Calculated properties

## Ta2Si (I4/mcm), In substituting for Si, 25% In
r²SCAN+SOC results
density of states within about 0.4 eV of the Fermi level: 0.501 states/eV per atom

## Mg₄BC (P3m1)
PET-OMat-S (machine-learned potential) results
volume: 14.9 Å³/atom